Computed values

FeCo₂Te₄ (C2/m)
functional: GGA-PBE
average Te-site bond length (first coordination sphere): 2.596 Å